[HSE12] monoclinic K₂TeBr₃Cl₃ (space group Cm) (remark: doubtful): electron effective mass m* = 0.75 m₀
[BLYP] rock-salt BaO (space group Fm-3m): volume per atom = 22.8 Å^3/atom
[r2SCAN] rhombohedral MgHgS₂ (space group R-3m): E_f = -0.88 eV per atom
[r2SCAN+D3(BJ)] BeTe (space group F-43m), +2.4% biaxial strain in the (110) plane, other dimensions held: computed direct gap Eg,dir = 3.823 eV; vs experiment: unstrained BeTe (F-43m): smallest direct gap = 4.1 eV (298 K)
[MS0] SrLuAuS3 (space group Cmcm): E_f = -1.61 eV per atom
[r2SCAN+D3(BJ)] orthorhombic Ba₄BiTaO₈ (space group Cmmm): E_f = -2.82 eV per atom
[LDA] orthorhombic MgScTiCSn (space group Pmmm), under uniaxial strain of +1.5% in the [010] direction: volume per atom = 16.3 Å^3/atom
[rMS-RPBEl] ScPtZn (space group Cmcm): E_f = -0.95 eV per atom
[PBEsol] CdZn3Si2O8 (space group R-3m): directional harmonic mean hole mass ⟨1/mh*⟩⁻¹ = 1.097 m₀, polycrystalline shear modulus in the Voigt-Reuss-Hill approximation = 61.87 GPa, Hill-averaged Young's modulus = 167.6 GPa, elastic constant C11 = 287.4 GPa, elastic constant C12 = 147.1 GPa
[TM] rhombohedral YAsO₃ (space group R3m): E_f = -2.47 eV per atom
[PET-OMat-S (machine-learned potential)] monoclinic NiTi: minimum optical phonon frequency ω_min at the Γ point (imaginary modes negative) = 147.7 1/cm
[LDA] Nb2S (space group P4/nmm), +3% uniaxial strain along [110], other dimensions held: density of states N(E) averaged over approximately EF ± 0.2 eV = 0.658 states/eV per atom, E_strain = 12.42 meV per atom, uniaxial stress (tension positive) = 8.360 GPa
[PET-OMat-S (machine-learned potential)] cubic cesium hexabromohafnate (remark: without LO-TO splitting): maximum zone-center phonon frequency (no LO-TO splitting) = 192 1/cm
[PBEsol] rhombohedral Ge₅SSe₂Te₂ (space group R-3m): volume per atom = 22.6 Å^3/atom
[DD-r2SCANH] tetragonal Ba₂HFI₂ (space group P-4m2), under uniaxial strain of +0.8% in the [110] direction: computed energy gap = 5.63 eV
[HSE06] tetragonal SrInAlSe₄ (space group P4/nbm): computed energy gap = 2.48 eV
[HSE06] Au2PdCuIn2 (space group P-4m2): volume per atom = 20.3 Å^3/atom
[r2SCAN] tetragonal Pd₂CuIn (space group P4/mmm): K0 = 152 GPa
[PET-MAD-S 1.6 (machine-learned potential)] tetragonal ScInAl₂N₄ (space group P-4m2): volume per atom = 12.6 Å^3/atom
[HSE06] monoclinic Ni₂Ta₄S₁₁O (space group Cm): computed energy gap = 0.00 eV
[PBEsol] hexagonal PtCu₃ (space group P6₃/mmc) (remark: without LO-TO splitting): maximum zone-center phonon frequency (no LO-TO splitting) = 244 1/cm
[MVS] trigonal MgZn₅S₅Se (space group P3m1): computed direct gap Eg,dir = 2.907 eV
[r2SCAN+D3(BJ)-ATM] rhombohedral Zn₂Al₃InO₈ (space group R-3m): minimum optical phonon frequency ω_min at the Γ point (imaginary modes negative) = 140.6 1/cm, average ε∞ = 3.479, directionally averaged long-wavelength refractive index = 1.865, birefringence (ne − no) = 0.079
[PBE0] tetragonal Ca₂Zn₃S₄Se (space group I-4m2) (remark: without LO-TO splitting): maximum zone-center phonon frequency (no LO-TO splitting) = 353 1/cm